At the ωB97M-V//ωB97X-D3(BJ) level, gaseous GaMe(O2CH) (name: (formato)(methyl)gallium) shows a Ga 4p share of the orbital emptied by vertical ionization of 34 %, a Ga 4s share of the orbital emptied by vertical ionization of 30 %, a C 2p share of the orbital emptied by vertical ionization of 17 %, a O 2p share of the orbital emptied by vertical ionization of 7 %, a share of the orbital emptied by vertical ionization that lies outside the free atoms' occupied shells of 6 % and a root-mean-square radius of the orbital emptied by vertical ionization of 1.8 Å.
According to DFT-r2SCAN, a Ga atom (bonded to 5 O; 2.34 Å from the defect) at an O vacancy holding two H (charge +2; as one H on metal and a hydroxyl; the missing O was bonded to 2 In, 1 Ga and 1 Zn; nearest metals In at 2.0 Å, Zn at 2.1 Å, Ga at 2.3 Å, In at 2.8 Å and Zn at 3.2 Å) in InGaZnO4 in the amorphous state (remark: not checked against measurements; a learned potential made the glass; without the cell's charged background, about 0.2 eV higher per unit of positive charge; with the core hole its sign may differ) has an initial-state Ga 1s binding-energy shift (relative to its element's mean in the defect-free film) of 0.12 eV and an initial-state Ga 1s binding-energy shift (relative to the same atom without the defect) of 0.34 eV.
At the DD-PBE0 on HSE06 geometries level, the gold-hydrogen pair (Au(Si)–H(i)) in elemental silicon (Si) (charge +1, spin 1/2, about C1 symmetry, nucleus: Si with 3 Si at 2.32 to 2.39 Å and 1 Au at 2.36 Å, 4.01 Å from the atom with the most spin) shows a net spin on the atom (in its Voronoi cell) of 0.055 electrons.
According to DFT-r2SCAN, Cu segregant at the Ti-terminated Ir(111)/TiN(111) coincidence interface (area per solute 1.02 nm², supercell with 16:13 surface cells, rotation angle 13.9°, in-plane strains in TiN of 0.8% and 0.8%) (remark: this method missed its lab check; an idealized interface, with no sites tried inside the TiN; the conductor would break within itself first) has a Rice-Wang change in the work of separation per solute atom (negative if embrittling) (solute on the TiN fracture surface) of 0.09 eV and a change in the work of separation per area (solute on the TiN fracture surface) of 0.01 J/m².
According to ωB97M-V//r2SCAN+rVV10, InCl3 adsorbed on hydroxylated monoclinic ZrO2(-111), with 4.5 bridging OH per nm² (coverage 0.75 per nm², intact) (remark: not checked against measurements; counts from the monomer, though the vapour can be largely dimers; a bond of the surface opens) has an adsorption energy (negative if bound) of -3.15 eV.
At the a collision-limit estimate on r2SCAN-D4//PBE0-D3(BJ) level, the gas-phase reaction GeCl3(O2CH) → GeCl3 + O2CH (remark: not checked against measurements) shows a log10 of an upper bound on the high-pressure rate constant in s⁻¹ (200 °C) of -16.1, a log10 of an upper bound on the high-pressure rate constant in s⁻¹ (300 °C) of -10.0 and a log10 of an upper bound on the high-pressure rate constant in s⁻¹ (400 °C) of -5.6.
According to RPBE, the Si adatom on Si-terminated CsCl-type RuSi(210) (ideal cut, lowest-energy termination) (remark: not checked against measurements; this ideal face wouldn't be stable in equilibrium) has an effective formation energy (against the bulk, stoichiometric crystal at 300 °C) of -0.43 eV.
At the ωB97M-V/SMD//B3LYP-D4 level, the aqueous cleavage of the Ga-N bond of Ga(OH)2(H2O)-NHGa(OH)2(H2O) (a cluster model of GaN) by H2O2 (keeping its O-O bond) (plus 3 explicit H2O, etchant conc. 1 M, route beginning with attachment of the incoming group to the metal) (remark: this method missed its lab check; includes the metal's uptake of water; the metal may hold too few waters; forms with a further bridge, which can be much lower, were left out) shows a Gibbs energy of the reactant complex relative to the separated reactants (25 °C) of -4.2 kJ/mol, a Gibbs energy of the first transition state relative to the separated reactants (Ga-O forms and H transfer, 25 °C) of 30.9 kJ/mol, a Gibbs energy of the intermediate relative to the separated reactants (with the bond whole and a new group other than water on the metal, 25 °C) of -0.6 kJ/mol, a Gibbs energy of the second transition state relative to the separated reactants (Ga-N breaks, 25 °C) of 64.3 kJ/mol and a Gibbs energy of the product complex relative to the separated reactants (25 °C) of -10.5 kJ/mol.
At the DFT-r2SCAN level, N at the W(001)/TiN(001) coincidence interface (area per solute 0.80 nm², supercell with 8:9 surface cells, rotation angle 45°, in-plane strains in TiN of -0.2% and -0.2%) (remark: not checked against measurements; an idealized interface, with no sites tried inside the TiN) shows a segregation energy from an interstitial site in bulk W (negative if bound) (most stable site) of -3.39 eV.
At the HSE06 on r2SCAN+rVV10 geometries level, a slab model of the orthorhombic Pca21 Hf0.5Zr0.5O2 (101) surface (free-standing, 8 cation layers) (P ∥ c, alternating Hf/Zr planes, ε_biaxial = +1.5%, clean) (remark: not checked against measurements) shows an energy of the equally strained crystal that it was cut from relative to the bulk monoclinic (P21/c) phase without strain of 83.5 meV per cation.
According to DFT-r2SCAN, an H atom (of a hydroxyl; nearest O at 0.968 and 2.09 Å; its O has Zn at 2.03 Å (which has 6 O), In at 2.16 Å (5 O)) at interstitial H (charge -1; as a hydroxyl; nearest metals Zn at 2.5 Å, In at 2.6 Å, In at 2.6 Å, Ga at 2.7 Å and Zn at 2.9 Å) in amorphous In-Ga-Zn-O (In:Ga:Zn = 5:1:6) (remark: such values missed their lab check, which had only other elements; a learned potential made the glass; it may ionize in a larger cell; metals trap two of the electrons, and in HSE06 such forms are almost never as stable as charge +1) has a quadrupole coupling C_Q of ²H of 0.287 MHz and a field-gradient asymmetry η of 0.05.
At the PBEsol on rescaled r2SCAN geometries level, the bound H–vacancy pair, with the vacancy on the Nb site, in niobium(IV) carbide (NbC) in Fm-3m, cubic (remark: not checked against measurements) shows a log10 of the vacancies per host atom needed to trap half of the H (100 °C) of -27.6, a log10 of the vacancies per host atom needed to trap half of the H (400 °C) of -15.6 and a log10 of the vacancies per host atom needed to trap half of the H (800 °C) of -10.0.
At the rev-vdW-DF2 level, dissociation of adsorbed TiF4 into TiF3* and F* on Al-terminated Al3Ti(110) (remark: this method missed its lab check) shows an activation barrier from the adsorbed reactant of 1.02 eV and an energy of the transition state relative to the gas-phase reactant of -1.32 eV.
At the HSE06 ΔSCF on r2SCAN+rVV10 geometries level, a Hf atom (in C3H9HfO3; bonded to 3 O, and to 4 N of the surface) of the adsorbed product of the step N-H* + Hf(OMe)4 → N-Hf(OMe)3* + MeOH on β-Si3N4(0001) surface with 6.0 NH2 and 6.0 NH groups per nm² (surface concentration Γ = 0.67 nm⁻²) (remark: not checked against measurements; the product may have lower forms; less sure for a transition metal in a compound) shows a core-level Hf 4f7/2 binding-energy shift (relative to Hf bonded to 4 O in gaseous Hf(OMe)4) of -2.03 eV.
According to DFT-r2SCAN, the fluorine-on-oxygen substitutional defect in amorphous indium-gallium-zinc oxide (In:Ga:Zn molar ratio of 2:3:1) (at an O position whose bonds measured 1.94 and 2.06 Å to Ga and 2.23 and 2.37 Å to In before the defect was created) (remark: a learned potential made the glass; not checked against measurements; one site in one model) has a transition level below conduction band (+1/-1) of -0.94 eV.
At the DFT-r2SCAN level, an Si atom dissolved interstitially in amorphous W2C (largest interstitial voids as initial sites, relaxed, arithmetic mean over sites) (remark: a learned potential made the glass) shows a Bader charge of Si (at rest) of 0.33 e, a Bader volume of Si (at rest) of 11.2 Å³, a magnetic moment of Si (at rest) of 0.0 μB and a distance from Si to its nearest atom (at rest) of 2.10 Å.
According to DD-PBE0 on HSE06 geometries, an oxygen self-interstitial in cubic yttrium(III) oxide in Ia-3, cubic (charge +1, spin 1/2, about C1 symmetry, nucleus: Y with 6 O at 2.16 to 2.32 Å, 2.29 Å from the atom with the most spin) has a net spin on the atom (in its Voronoi cell) of -0.005 electrons.
At the transition-state theory on r2SCAN+rVV10 level, the reaction O-[C3H9Si]* + MoO2Cl2 → O-MoO2Cl* + [C3H9Si]Cl at a full inhibitor layer of hexamethyldisilazane (bound by SiMe3(NHSiMe3) + H* → SiC3H9* + SiC3H11N; 2.8 per nm²), less one molecule per cell, on a-SiO2 with a surface OH coverage of 4.1 per nm² (1.45 nm² surface unit cell, gas-phase pressure of 10 Pa) (remark: not checked against measurements; one patch of a glass that a learned potential made; the slab has a lower form; with estimated vibrations) shows a log10 of the prefactor of the reaction from the adsorbed state in s⁻¹ (400 °C) of 12.3 and a log10 of the rate constant of the reaction from the adsorbed state in s⁻¹ (400 °C) of 2.1.
At the DFT-r2SCAN level, As substituting for Si at the coincidence interface of tetragonal MoSi2(110) with Ta-terminated WC-type TaN(0001) (one solute atom per 0.71 nm², matched at 4:9 surface cells, rotated by 0.1°, TaN strained by 2.8% and 2.5%) (remark: not checked against measurements; an idealized interface, with no sites tried inside the TaN; the host has moments that may be an artifact; the conductor would break within itself first) shows a free-surface segregation energy from a substitutional site in bulk MoSi2 (negative if bound) (solute on the TaN fracture surface) of -2.68 eV.
According to DFT-r2SCAN, a Zn atom (bonded to 4 O; 3.46 Å from the defect) at an O vacancy holding one H (charge +1; as H on metal; the missing O was bonded to 2 In and 2 Zn; nearest metals Zn at 1.9 Å, In at 2.1 Å, In at 2.9 Å, Zn at 3.1 Å and Ga at 3.1 Å) in amorphous In-Ga-Zn oxide (In:Ga:Zn = 3:1:2) (remark: not checked against measurements; a learned potential made the glass; without the cell's charged background, about 0.2 eV higher per unit of positive charge; with the core hole its sign may differ) has an initial-state Zn 1s binding-energy shift (relative to its element's mean in the defect-free film) of -0.66 eV and an initial-state Zn 1s binding-energy shift (relative to the same atom without the defect) of -0.03 eV.
According to one-shot HSE06 on r2SCAN+rVV10 orbitals and geometries, an isolated slab with 6 metal-atom layers built from bulk P42/nmc HfO2 in the (001) orientation (Miller indices referred to a 3.6 × 3.6 × 5.2 Å cell, 3 H2O adsorbed per 25 Å² surface cell on each side) (remark: not checked against measurements) has an energy of the crystal that it was cut from relative to the bulk monoclinic (P21/c) phase of 155.5 meV per cation.
According to DFT-r2SCAN, the W vacancy on bcc W(310) (ideal cut) (remark: not checked against measurements) has a Vineyard attempt frequency (along [001]) of 30 THz and a magnitude of the saddle's imaginary frequency (along [001]) of 1.6 THz.
According to r2SCAN-D4//ωB97X-D3(BJ), the gas-phase dissociative ionization e⁻ + Hf(SiMe3)Cl3 → Hf(SiMe3)Cl2 + Cl⁺ + 2 e⁻ (remark: not checked against measurements) has a thermochemical threshold energy at 0 K of 18.59 eV.
At the transition-state theory on r2SCAN+rVV10 level, the reaction C5H7N2* + H2 → IMe + H* at a full inhibitor layer of 1,3-dimethylimidazol-2-ylidene (bound by IMe → C5H7N2* + ½ H2; 2.6 per nm²) on clean molybdenum (110) surface (1.54 nm² surface unit cell, gas-phase pressure of 10 Pa) (remark: this method missed its lab check on layers' densities and losses; a lower path may exist; the saddle may be that of another motion) shows a Arrhenius activation energy of the reaction from the adsorbed state (250 °C) of 0.70 eV, a log10 of the prefactor of the reaction from the adsorbed state in s⁻¹ (250 °C) of 10.8, a log10 of the rate constant of the reaction from the adsorbed state in s⁻¹ (250 °C) of 4.0, a log10 of the reverse rate constant in s⁻¹ (250 °C) of -0.3 and a log10 of the reaction probability per collision (250 °C) of -17.5.
At the PBE0-D3(BJ) level, the gas-phase reaction SeH(tBu) → SeH + tBu shows a Se-C distance to the leaving ligand in the reactant of 1.985 Å, a total Wiberg-Mayer bond order to the leaving ligand of 0.94, a relaxed force constant of the bond that breaks of 210 N/m, a Bader charge on the leaving ligand in the reactant of 0.00 e and an electronic dissociation energy to unrelaxed fragments of 291 kJ/mol.
At the ωB97M-V//ωB97X-D3(BJ) level, gas-phase dissociative attachment (e + BCl(PH3) → PH3 + BCl⁻) (remark: not checked against measurements; a ground state's spin is unsure; the neutral has a lower form) shows a thermochemical threshold energy at 0 K of 0.14 eV.
At the RPBE ΔSCF on r2SCAN+rVV10 geometries level, a Cl atom (bonded to Al, and to Si of the surface) of intact adsorbed AlCl3 on bare NiSi (010) substrate (Pnma axes, b < a, c) (surface concentration Γ = 0.89 nm⁻²) (remark: its lab check passed, but had no case like this; the thin slab distorts; the surface is metastable, as it has a lower form) shows a core-level Cl 2p3/2 binding energy (from the Fermi level, calibrated to one measured line) of 199.47 eV.
At the PBE0-D3(BJ)/SMD//B3LYP-D4 level, HF2⁻-mediated Si–Sn bond scission in the SiGeSn model cluster Si(OH)3-SnH3 in water (3 extra explicit H2O, [etchant] = 1 M, associative pathway) (remark: this method missed its lab check) shows a Gibbs energy barrier at 25 °C (largest rise from the reactants or any minimum reached first) of 46.1 kJ/mol and a log10 of the Eyring rate per bond in s⁻¹ (25 °C, 1 mol/L of etchant) of 4.7.
At the LAK ΔSCF on r2SCAN geometries level, an O atom (of a hydroxyl; neighbours In at 2.24 Å (which has 6 O), In at 2.28 Å (5 O), In at 2.29 Å (6 O); H at 0.976 Å; 0.98 Å from the defect) at interstitial H (charge -1; as a hydroxyl; nearest metals In at 2.6 Å, In at 2.7 Å, Ga at 2.8 Å, In at 2.8 Å and In at 3.0 Å) in amorphous In-Ga oxide (In:Ga = 1:1) (remark: a learned potential made the glass; the structure isn't a minimum in HSE06; metals trap two of the electrons, and in HSE06 such forms are almost never as stable as charge +1; includes a lasting rearrangement of the glass; without the cell's charged background, about 0.2 eV higher per unit of positive charge) shows a core-level O 1s binding-energy shift (relative to its element's mean in the defect-free film) of 1.69 eV.
At the harmonic transition-state theory on r2SCAN+rVV10//rev-vdW-DF2 level, the reaction ring-C6* → chain-C6* on Si-terminated tetragonal MoSi2(112) (chain-C6: a chain of bare carbon atoms, ring-C6: a ring of bare carbon atoms) (remark: the same calculation in rev-vdW-DF2 missed its lab check on barriers; the surface itself rearranges) shows a log10 of the backward rate constant in s⁻¹ (300 °C) of -14.7.
According to r2SCAN-D4/SMD//B3LYP-D4, the aqueous-phase reaction of NH3 with SiH(SiH3)2-SiH3 (Si cluster model) that breaks the Si-Si bond (with 3 extra water molecules treated explicitly, 1 mol L⁻¹ etchant, direct pathway involving no adduct) (remark: this method missed its lab check) has a Gibbs energy barrier at 25 °C (largest rise from the reactants or any minimum reached first) of 146.8 kJ/mol and a log10 of the Eyring rate per bond in s⁻¹ (25 °C, 1 mol/L of etchant) of -12.9.
At the DFT (LDA) level, the anatase modification of SnO2 (equilibrium I41/amd lattice, parent anatase cell axes ordered so that a ≤ b) (remark: this method missed its lab check) shows a lattice constant a of 3.973 Å, a lattice constant b of 3.973 Å, a lattice constant c of 10.185 Å and a volume per formula unit of 40.20 Å³.